Relaxed structures from a DFT study of a neutral N atom on Si's site in clean Si(001)-2×1, strained by −3.0% in its plane

They can include metastable forms and reference structures, such as a clean host or a free molecule. Learned potentials proposed many of the starting structures, and made any amorphous part.

A slab (H32NSi223, net moment 1 μB), relaxed in r2SCAN+rVV10 with the first 64 atoms held:
256
Lattice="14.9135 0 0 0 14.9135 0 0 0 32.5" pbc="T T F"
H 1.111 1.864 6
H 2.618 1.864 6
H 4.839 1.864 6
H 6.346 1.864 6
H 8.568 1.864 6
H 10.074 1.864 6
H 12.296 1.864 6
H 13.803 1.864 6
H 1.111 5.593 6
H 2.618 5.593 6
H 4.839 5.593 6
H 6.346 5.593 6
H 8.568 5.593 6
H 10.074 5.593 6
H 12.296 5.593 6
H 13.803 5.593 6
H 1.111 9.321 6
H 2.618 9.321 6
H 4.839 9.321 6
H 6.346 9.321 6
H 8.568 9.321 6
H 10.074 9.321 6
H 12.296 9.321 6
H 13.803 9.321 6
H 1.111 13.049 6
H 2.618 13.049 6
H 4.839 13.049 6
H 6.346 13.049 6
H 8.568 13.049 6
H 10.074 13.049 6
H 12.296 13.049 6
H 13.803 13.049 6
Si 0 1.864 6.993
Si 3.728 1.864 6.993
Si 7.457 1.864 6.993
Si 11.185 1.864 6.993
Si 0 5.593 6.993
Si 3.728 5.593 6.993
Si 7.457 5.593 6.993
Si 11.185 5.593 6.993
Si 0 9.321 6.993
Si 3.728 9.321 6.993
Si 7.457 9.321 6.993
Si 11.185 9.321 6.993
Si 0 13.049 6.993
Si 3.728 13.049 6.993
Si 7.457 13.049 6.993
Si 11.185 13.049 6.993
Si 0 0 8.38
Si 3.728 0 8.38
Si 7.457 0 8.38
Si 11.185 0 8.38
Si 0 3.728 8.38
Si 3.728 3.728 8.38
Si 7.457 3.728 8.38
Si 11.185 3.728 8.38
Si 0 7.457 8.38
Si 3.728 7.457 8.38
Si 7.457 7.457 8.38
Si 11.185 7.457 8.38
Si 0 11.185 8.38
Si 3.728 11.185 8.38
Si 7.457 11.185 8.38
Si 11.185 11.185 8.38
Si 1.865 0 9.762
Si 5.592 0 9.771
Si 9.321 0 9.763
Si 13.049 0 9.77
Si 1.864 3.728 9.764
Si 5.592 3.728 9.772
Si 9.321 3.728 9.764
Si 13.05 3.727 9.773
Si 1.864 7.457 9.764
Si 5.592 7.457 9.772
Si 9.321 7.457 9.765
Si 13.05 7.457 9.772
Si 1.864 11.185 9.764
Si 5.592 11.186 9.772
Si 9.321 11.186 9.764
Si 13.05 11.186 9.773
Si 1.865 1.863 11.146
Si 9.321 1.863 11.149
Si 1.864 5.592 11.149
Si 9.321 5.592 11.15
Si 1.864 9.321 11.149
Si 9.321 9.322 11.15
Si 1.865 13.051 11.146
Si 9.321 13.05 11.149
Si 5.592 1.863 11.163
Si 13.05 1.862 11.164
Si 5.591 5.592 11.164
Si 13.05 5.592 11.164
Si 5.591 9.322 11.164
Si 13.05 9.322 11.164
Si 5.592 13.051 11.164
Si 13.05 13.052 11.164
Si 0.012 1.858 12.543
Si 3.718 1.862 12.544
Si 7.464 1.861 12.545
Si 11.177 1.862 12.544
Si 0.009 5.59 12.547
Si 3.718 5.592 12.547
Si 7.464 5.591 12.546
Si 11.177 5.592 12.545
Si 0.009 9.323 12.546
Si 3.719 9.322 12.547
Si 7.464 9.322 12.546
Si 11.177 9.323 12.545
Si 0.012 13.054 12.544
Si 3.718 13.052 12.544
Si 7.464 13.052 12.545
Si 11.177 13.052 12.545
Si 0.02 0 13.942
Si 3.707 0 13.938
Si 7.466 0 13.938
Si 11.168 0.001 13.938
Si 0.02 3.72 13.931
Si 3.715 3.725 13.933
Si 7.473 3.724 13.933
Si 11.176 3.725 13.933
Si 0.012 7.456 13.934
Si 3.708 7.457 13.936
Si 7.465 7.456 13.933
Si 11.168 7.457 13.933
Si 0.02 11.192 13.931
Si 3.715 11.19 13.933
Si 7.473 11.188 13.933
Si 11.176 11.189 13.933
Si 5.584 0 15.299
Si 13.051 0 15.295
Si 5.594 3.721 15.294
Si 9.325 3.722 15.347
Si 13.057 3.718 15.292
Si 5.586 7.457 15.296
Si 9.315 7.457 15.347
Si 13.047 7.457 15.294
Si 5.594 11.192 15.294
Si 9.325 11.191 15.347
Si 13.057 11.195 15.292
Si 1.866 0 15.371
Si 9.315 0 15.355
Si 1.867 3.719 15.352
Si 1.858 7.457 15.356
Si 1.867 11.194 15.352
Si 5.588 1.861 16.681
Si 13.054 1.858 16.68
Si 1.858 5.584 16.747
Si 5.586 5.586 16.668
Si 9.318 5.588 16.74
Si 13.056 5.584 16.663
Si 1.859 9.33 16.747
Si 5.586 9.328 16.668
Si 9.318 9.326 16.74
Si 13.056 9.329 16.663
Si 5.588 13.052 16.68
Si 13.054 13.055 16.679
Si 1.871 1.867 16.773
Si 9.32 1.864 16.757
Si 1.871 13.046 16.773
Si 9.321 13.05 16.756
Si 11.227 1.85 18.105
Si 3.777 1.87 18.13
Si 7.414 1.86 18.106
Si 14.874 1.864 18.116
Si 3.759 5.582 18.095
Si 7.414 5.582 18.088
Si 11.228 5.577 18.079
Si 14.873 5.585 18.103
Si 3.759 9.331 18.095
Si 7.414 9.333 18.088
Si 11.228 9.335 18.079
Si 14.873 9.329 18.103
Si 3.777 13.043 18.13
Si 14.874 13.05 18.116
Si 7.414 13.054 18.105
Si 11.227 13.062 18.105
Si 11.286 7.456 19.434
Si 3.816 0 19.517
Si 7.422 0 19.503
Si 11.254 -0.001 19.52
Si 14.87 0 19.508
Si 3.785 3.743 19.52
Si 7.37 3.725 19.493
Si 11.23 3.718 19.48
Si 14.831 3.73 19.508
Si 3.783 7.456 19.461
Si 7.404 7.457 19.451
Si 14.881 7.457 19.482
Si 3.786 11.171 19.519
Si 7.37 11.19 19.493
Si 11.23 11.195 19.48
Si 14.831 11.185 19.508
Si 9.302 3.683 20.746
Si 9.359 7.456 20.669
Si 9.302 11.23 20.746
Si 1.885 0 20.779
Si 9.332 -0.001 20.806
Si 1.846 3.731 20.776
Si 1.884 7.456 20.769
Si 1.846 11.184 20.776
Si 5.59 7.457 20.936
Si 5.634 0.001 21.014
Si 13.069 0 21.013
Si 13.01 3.729 21.002
Si 5.591 3.759 21.032
Si 13.071 7.457 20.959
Si 5.591 11.155 21.032
Si 13.01 11.185 21.002
Si 9.295 5.588 22.011
Si 9.295 9.324 22.01
Si 1.86 1.866 22.145
Si 1.862 5.594 22.145
Si 1.862 9.319 22.142
Si 1.86 13.048 22.147
Si 9.304 1.865 22.181
Si 9.304 13.047 22.181
Si 5.597 1.877 22.434
Si 13.031 1.869 22.441
Si 13.043 5.617 22.405
Si 5.618 5.663 22.437
Si 5.618 9.251 22.436
Si 13.042 9.297 22.405
Si 5.597 13.037 22.435
Si 13.031 13.044 22.442
Si 11.023 5.642 23.605
Si 7.656 5.833 23.622
Si 7.656 9.08 23.622
Si 11.022 9.274 23.605
Si 11.074 1.743 23.747
Si 3.631 1.751 23.706
Si 0.09 1.982 23.708
Si 7.534 2.049 23.75
Si 0.083 5.475 23.701
Si 3.639 5.728 23.708
Si 3.638 9.189 23.705
Si 0.084 9.434 23.698
Si 0.089 12.926 23.71
Si 3.632 13.167 23.708
Si 11.075 13.172 23.747
Si 7.533 12.862 23.75
N 8.183 7.456 24.223
Si 2.742 3.741 24.448
Si 2.742 11.177 24.447
Si 8.403 -0.001 24.515
Si 10.138 3.717 24.462
Si 0.983 7.454 24.45
Si 10.135 11.199 24.463
Si 0.99 14.911 24.454
Si 9.918 7.458 24.639
Si 7.951 3.964 25.143
Si 7.948 10.948 25.144
Si 3.19 0.002 25.242
Si 0.538 3.732 25.237
Si 0.539 11.175 25.237
Si 10.615 0.001 25.263
Si 3.173 7.459 25.251

A slab (H32NSi223, net moment 1 μB), relaxed in r2SCAN+rVV10 with the first 64 atoms held:
256
Lattice="14.9135 0 0 0 14.9135 0 0 0 32.5" pbc="T T F"
H 1.111 1.864 6
H 2.618 1.864 6
H 4.839 1.864 6
H 6.346 1.864 6
H 8.568 1.864 6
H 10.074 1.864 6
H 12.296 1.864 6
H 13.803 1.864 6
H 1.111 5.593 6
H 2.618 5.593 6
H 4.839 5.593 6
H 6.346 5.593 6
H 8.568 5.593 6
H 10.074 5.593 6
H 12.296 5.593 6
H 13.803 5.593 6
H 1.111 9.321 6
H 2.618 9.321 6
H 4.839 9.321 6
H 6.346 9.321 6
H 8.568 9.321 6
H 10.074 9.321 6
H 12.296 9.321 6
H 13.803 9.321 6
H 1.111 13.049 6
H 2.618 13.049 6
H 4.839 13.049 6
H 6.346 13.049 6
H 8.568 13.049 6
H 10.074 13.049 6
H 12.296 13.049 6
H 13.803 13.049 6
Si 0 1.864 6.993
Si 3.728 1.864 6.993
Si 7.457 1.864 6.993
Si 11.185 1.864 6.993
Si 0 5.593 6.993
Si 3.728 5.593 6.993
Si 7.457 5.593 6.993
Si 11.185 5.593 6.993
Si 0 9.321 6.993
Si 3.728 9.321 6.993
Si 7.457 9.321 6.993
Si 11.185 9.321 6.993
Si 0 13.049 6.993
Si 3.728 13.049 6.993
Si 7.457 13.049 6.993
Si 11.185 13.049 6.993
Si 0 0 8.38
Si 3.728 0 8.38
Si 7.457 0 8.38
Si 11.185 0 8.38
Si 0 3.728 8.38
Si 3.728 3.728 8.38
Si 7.457 3.728 8.38
Si 11.185 3.728 8.38
Si 0 7.457 8.38
Si 3.728 7.457 8.38
Si 7.457 7.457 8.38
Si 11.185 7.457 8.38
Si 0 11.185 8.38
Si 3.728 11.185 8.38
Si 7.457 11.185 8.38
Si 11.185 11.185 8.38
Si 1.864 0 9.763
Si 5.592 0 9.771
Si 9.321 0 9.764
Si 13.049 0 9.771
Si 1.864 3.729 9.763
Si 5.593 3.727 9.772
Si 9.321 3.728 9.764
Si 13.05 3.727 9.772
Si 1.864 7.457 9.764
Si 5.592 7.457 9.772
Si 9.321 7.457 9.765
Si 13.05 7.457 9.772
Si 1.864 11.185 9.763
Si 5.593 11.186 9.772
Si 9.321 11.186 9.764
Si 13.05 11.186 9.772
Si 1.864 1.865 11.147
Si 9.321 1.864 11.15
Si 1.864 5.592 11.148
Si 9.321 5.592 11.149
Si 1.864 9.322 11.148
Si 9.321 9.322 11.149
Si 1.864 13.049 11.147
Si 9.321 13.05 11.15
Si 5.591 1.863 11.164
Si 13.051 1.862 11.164
Si 5.592 5.592 11.163
Si 13.05 5.592 11.164
Si 5.592 9.321 11.164
Si 13.05 9.322 11.164
Si 5.591 13.05 11.164
Si 13.051 13.051 11.164
Si 0.011 1.861 12.545
Si 3.717 1.864 12.545
Si 7.465 1.862 12.545
Si 11.178 1.863 12.545
Si 0.01 5.591 12.546
Si 3.719 5.591 12.545
Si 7.465 5.591 12.545
Si 11.178 5.592 12.545
Si 0.01 9.322 12.546
Si 3.718 9.323 12.545
Si 7.465 9.322 12.545
Si 11.178 9.323 12.545
Si 0.011 13.052 12.545
Si 3.717 13.05 12.545
Si 7.464 13.051 12.545
Si 11.178 13.051 12.545
Si 0.028 0 13.94
Si 3.71 0 13.935
Si 7.474 0 13.938
Si 11.177 0 13.937
Si 0.011 3.724 13.934
Si 3.708 3.727 13.935
Si 7.465 3.726 13.933
Si 11.169 3.727 13.934
Si 0.02 7.456 13.934
Si 3.714 7.457 13.931
Si 7.475 7.456 13.932
Si 11.177 7.457 13.933
Si 0.011 11.189 13.934
Si 3.708 11.188 13.935
Si 7.465 11.187 13.933
Si 11.169 11.188 13.934
Si 5.589 0 15.292
Si 13.061 0 15.293
Si 5.586 3.724 15.295
Si 9.316 3.724 15.348
Si 13.047 3.724 15.297
Si 5.593 7.457 15.289
Si 9.327 7.457 15.347
Si 13.056 7.457 15.294
Si 5.586 11.19 15.296
Si 9.316 11.19 15.348
Si 13.047 11.189 15.297
Si 1.873 0 15.371
Si 9.327 0 15.354
Si 1.858 3.723 15.354
Si 1.869 7.457 15.354
Si 1.858 11.191 15.354
Si 5.586 1.859 16.675
Si 13.058 1.859 16.676
Si 5.586 5.593 16.667
Si 9.322 5.589 16.742
Si 13.054 5.591 16.671
Si 5.586 9.321 16.666
Si 9.322 9.324 16.742
Si 13.054 9.322 16.671
Si 5.586 13.055 16.676
Si 13.058 13.054 16.676
Si 1.87 1.869 16.771
Si 9.322 1.864 16.755
Si 1.858 5.588 16.75
Si 1.858 9.325 16.75
Si 1.87 13.045 16.771
Si 9.323 13.049 16.755
Si 3.777 1.871 18.126
Si 7.411 1.851 18.098
Si 11.232 1.856 18.099
Si 14.875 1.867 18.116
Si 3.761 5.584 18.096
Si 7.415 5.591 18.085
Si 11.226 5.585 18.091
Si 14.873 5.594 18.109
Si 3.761 9.329 18.096
Si 7.415 9.324 18.084
Si 11.226 9.328 18.092
Si 14.873 9.32 18.108
Si 3.777 13.042 18.126
Si 14.875 13.047 18.117
Si 7.412 13.063 18.098
Si 11.232 13.056 18.1
Si 3.781 0 19.511
Si 7.388 0.001 19.51
Si 11.221 -0.001 19.501
Si 14.837 0.001 19.505
Si 3.823 3.743 19.518
Si 7.403 3.724 19.468
Si 11.286 3.721 19.482
Si 14.871 3.736 19.506
Si 3.735 7.457 19.466
Si 7.37 7.457 19.467
Si 11.227 7.456 19.466
Si 14.821 7.457 19.502
Si 3.822 11.17 19.518
Si 7.403 11.191 19.467
Si 11.286 11.191 19.482
Si 14.871 11.178 19.507
Si 9.34 3.674 20.708
Si 9.296 7.456 20.726
Si 9.34 11.238 20.707
Si 1.849 0.001 20.776
Si 9.305 0 20.799
Si 1.888 3.731 20.776
Si 1.83 7.457 20.773
Si 1.888 11.182 20.776
Si 5.54 7.457 20.94
Si 5.583 0 21.015
Si 13.021 0 20.997
Si 13.072 3.744 21.015
Si 5.646 3.752 21.018
Si 13.003 7.456 20.993
Si 5.646 11.162 21.018
Si 13.072 11.168 21.015
Si 9.355 5.54 22.023
Si 9.355 9.373 22.023
Si 1.871 1.866 22.145
Si 9.33 1.873 22.148
Si 1.858 5.595 22.146
Si 1.859 9.319 22.148
Si 1.87 13.048 22.143
Si 9.329 13.039 22.148
Si 5.611 1.881 22.433
Si 13.05 1.867 22.423
Si 13.007 5.616 22.449
Si 5.605 5.652 22.426
Si 5.604 9.261 22.426
Si 13.007 9.297 22.45
Si 5.611 13.033 22.432
Si 13.05 13.046 22.422
Si 7.643 5.886 23.596
Si 7.643 9.027 23.595
Si 0.098 1.744 23.705
Si 7.577 1.856 23.713
Si 3.643 1.989 23.705
Si 11.093 2 23.708
Si 3.636 5.49 23.706
Si 10.995 5.531 23.686
Si 0.079 5.713 23.708
Si 0.078 9.196 23.711
Si 3.637 9.428 23.709
Si 10.994 9.385 23.686
Si 3.643 12.929 23.703
Si 11.092 12.917 23.707
Si 7.577 13.057 23.713
Si 0.099 13.164 23.702
N 8.223 7.456 24.207
Si 2.747 0.002 24.449
Si 10.215 0.002 24.44
Si 0.991 3.732 24.448
Si 0.991 11.177 24.449
Si 8.474 3.89 24.531
Si 2.714 7.459 24.46
Si 8.472 11.023 24.531
Si 9.993 7.458 24.598
Si 8.018 0 25.177
Si 3.195 3.736 25.236
Si 10.684 3.771 25.23
Si 10.683 11.145 25.228
Si 3.194 11.182 25.236
Si 0.547 14.911 25.238
Si 0.52 7.454 25.251

A slab (H32NSi223, net moment 1 μB), relaxed in r2SCAN+rVV10 with the first 64 atoms held:
256
Lattice="14.9135 0 0 0 14.9135 0 0 0 32.5" pbc="T T F"
H 1.111 1.864 6
H 2.618 1.864 6
H 4.839 1.864 6
H 6.346 1.864 6
H 8.568 1.864 6
H 10.074 1.864 6
H 12.296 1.864 6
H 13.803 1.864 6
H 1.111 5.593 6
H 2.618 5.593 6
H 4.839 5.593 6
H 6.346 5.593 6
H 8.568 5.593 6
H 10.074 5.593 6
H 12.296 5.593 6
H 13.803 5.593 6
H 1.111 9.321 6
H 2.618 9.321 6
H 4.839 9.321 6
H 6.346 9.321 6
H 8.568 9.321 6
H 10.074 9.321 6
H 12.296 9.321 6
H 13.803 9.321 6
H 1.111 13.049 6
H 2.618 13.049 6
H 4.839 13.049 6
H 6.346 13.049 6
H 8.568 13.049 6
H 10.074 13.049 6
H 12.296 13.049 6
H 13.803 13.049 6
Si 0 1.864 6.993
Si 3.728 1.864 6.993
Si 7.457 1.864 6.993
Si 11.185 1.864 6.993
Si 0 5.593 6.993
Si 3.728 5.593 6.993
Si 7.457 5.593 6.993
Si 11.185 5.593 6.993
Si 0 9.321 6.993
Si 3.728 9.321 6.993
Si 7.457 9.321 6.993
Si 11.185 9.321 6.993
Si 0 13.049 6.993
Si 3.728 13.049 6.993
Si 7.457 13.049 6.993
Si 11.185 13.049 6.993
Si 0 0 8.38
Si 3.728 0 8.38
Si 7.457 0 8.38
Si 11.185 0 8.38
Si 0 3.728 8.38
Si 3.728 3.728 8.38
Si 7.457 3.728 8.38
Si 11.185 3.728 8.38
Si 0 7.457 8.38
Si 3.728 7.457 8.38
Si 7.457 7.457 8.38
Si 11.185 7.457 8.38
Si 0 11.185 8.38
Si 3.728 11.185 8.38
Si 7.457 11.185 8.38
Si 11.185 11.185 8.38
Si 1.862 0 9.765
Si 5.592 -0.001 9.772
Si 9.321 -0.001 9.765
Si 13.05 -0.001 9.772
Si 1.863 3.729 9.765
Si 5.593 3.729 9.772
Si 9.322 3.729 9.764
Si 13.05 3.729 9.772
Si 1.863 7.458 9.765
Si 5.592 7.458 9.772
Si 9.321 7.457 9.764
Si 13.05 7.456 9.771
Si 1.863 11.185 9.764
Si 5.593 11.185 9.771
Si 9.322 11.186 9.764
Si 13.05 11.184 9.77
Si 1.861 1.865 11.149
Si 9.323 1.864 11.148
Si 9.322 9.322 11.148
Si 1.858 13.048 11.15
Si 5.592 1.864 11.163
Si 13.051 1.864 11.162
Si 1.861 5.594 11.15
Si 5.593 5.593 11.163
Si 9.323 5.593 11.15
Si 13.051 5.593 11.163
Si 1.861 9.323 11.15
Si 5.592 9.322 11.164
Si 13.05 9.32 11.162
Si 5.592 13.048 11.163
Si 9.324 13.048 11.151
Si 13.054 13.046 11.163
Si 0.006 1.864 12.549
Si 3.718 1.866 12.543
Si 7.467 1.862 12.542
Si 11.18 1.866 12.543
Si 3.718 5.595 12.543
Si 7.466 5.593 12.544
Si 11.181 5.595 12.546
Si 0.004 9.322 12.548
Si 3.718 9.324 12.544
Si 7.466 9.322 12.543
Si 11.179 9.323 12.544
Si 3.715 13.049 12.54
Si 7.466 13.045 12.544
Si 11.184 13.048 12.545
Si 0.007 5.594 12.55
Si 0.006 13.041 12.555
Si 3.711 -0.001 13.927
Si 11.184 0.001 13.93
Si 0.007 3.73 13.94
Si 3.707 3.731 13.931
Si 7.469 3.727 13.93
Si 11.172 3.729 13.933
Si 0.017 7.461 13.94
Si 3.717 7.46 13.933
Si 7.478 7.459 13.932
Si 11.181 7.461 13.934
Si 3.702 11.188 13.933
Si 7.468 11.182 13.936
Si 11.175 11.185 13.935
Si 0.013 14.911 13.937
Si 7.478 14.91 13.929
Si 0.003 11.176 13.952
Si 13.054 0.006 15.308
Si 5.587 3.728 15.287
Si 9.32 3.729 15.344
Si 13.043 3.734 15.307
Si 5.598 7.462 15.29
Si 9.332 7.462 15.347
Si 13.054 7.468 15.305
Si 5.581 11.186 15.288
Si 9.325 11.187 15.347
Si 13.037 11.183 15.322
Si 1.865 14.908 15.348
Si 5.593 14.906 15.28
Si 9.335 14.908 15.34
Si 1.859 3.729 15.353
Si 1.87 7.461 15.353
Si 1.858 11.171 15.363
Si 1.855 1.859 16.747
Si 5.583 1.855 16.653
Si 9.332 1.857 16.733
Si 13.054 1.872 16.691
Si 1.865 5.597 16.749
Si 5.599 5.595 16.662
Si 9.329 5.595 16.74
Si 13.049 5.604 16.682
Si 5.585 9.326 16.669
Si 9.337 9.326 16.748
Si 13.048 9.317 16.71
Si 1.847 13.043 16.748
Si 5.588 13.048 16.667
Si 9.327 13.05 16.748
Si 13.032 13.057 16.693
Si 1.881 9.309 16.776
Si 3.76 1.838 18.085
Si 7.42 1.841 18.057
Si 11.22 1.872 18.109
Si 14.881 1.877 18.123
Si 3.776 5.587 18.089
Si 7.427 5.598 18.085
Si 11.221 5.609 18.107
Si 14.879 5.606 18.104
Si 3.788 9.285 18.138
Si 7.423 9.346 18.071
Si 11.215 9.321 18.14
Si 14.889 9.322 18.125
Si 3.756 13.015 18.083
Si 7.421 13.049 18.086
Si 11.208 13.063 18.132
Si 14.862 13.064 18.111
Si 7.433 3.701 19.428
Si 7.389 7.487 19.447
Si 11.189 0.026 19.522
Si 14.801 0.012 19.511
Si 3.799 3.712 19.453
Si 11.278 3.745 19.489
Si 14.889 3.754 19.506
Si 3.82 7.406 19.535
Si 11.207 7.45 19.534
Si 14.859 7.454 19.515
Si 3.819 11.169 19.5
Si 7.429 11.195 19.48
Si 11.261 11.197 19.524
Si 14.878 11.201 19.499
Si 3.728 14.876 19.461
Si 7.36 14.91 19.472
Si 9.338 3.779 20.728
Si 9.249 0.062 20.791
Si 1.911 3.736 20.772
Si 1.88 7.42 20.787
Si 9.252 7.522 20.79
Si 1.893 11.184 20.77
Si 9.33 11.235 20.79
Si 1.819 14.889 20.764
Si 5.628 3.676 20.903
Si 5.529 14.842 20.936
Si 12.99 0.043 21.024
Si 13.081 3.758 20.995
Si 5.663 7.397 21.023
Si 13.035 7.475 20.997
Si 5.643 11.155 20.985
Si 13.087 11.211 21.008
Si 1.83 1.853 22.104
Si 9.153 5.636 22.108
Si 1.9 9.308 22.115
Si 9.254 1.952 22.157
Si 2.009 5.572 22.19
Si 9.337 9.38 22.173
Si 1.854 13.037 22.162
Si 9.295 13.11 22.152
Si 5.524 1.804 22.306
Si 5.949 5.461 22.372
Si 13.041 5.618 22.423
Si 5.648 9.291 22.414
Si 13.079 9.339 22.425
Si 5.589 13.017 22.415
Si 13.037 13.083 22.436
Si 13.002 1.924 22.454
N 7.631 5.214 23.039
Si 3.608 1.921 23.637
Si 10.976 5.587 23.621
Si 0.087 1.784 23.692
Si 7.399 1.77 23.668
Si 11.009 2.104 23.723
Si 3.909 5.415 23.726
Si 0.146 5.724 23.71
Si 0.147 9.209 23.681
Si 7.579 9.17 23.745
Si 3.673 9.397 23.659
Si 11.116 9.495 23.692
Si 3.64 12.879 23.718
Si 11.066 13.017 23.712
Si 0.08 13.185 23.736
Si 7.534 13.18 23.721
Si 8.209 3.887 24.045
Si 10.152 0.098 24.442
Si 1.052 3.749 24.436
Si 2.88 7.372 24.414
Si 1.014 11.201 24.444
Si 2.727 14.862 24.437
Si 8.476 11.185 24.458
Si 10.243 7.548 24.574
Si 10.305 3.906 25.137
Si 0.532 0.037 25.237
Si 7.95 0.07 25.224
Si 3.269 3.665 25.199
Si 8.019 7.318 25.185
Si 0.67 7.464 25.215
Si 3.216 11.121 25.233
Si 10.669 11.245 25.225
